First-principles data

1. tetragonal AgZn2Ga (space group P4/mmm, #123): DFT (r2SCAN) (remark: doubtful) mean Fermi velocity 10.59 10⁵ m/s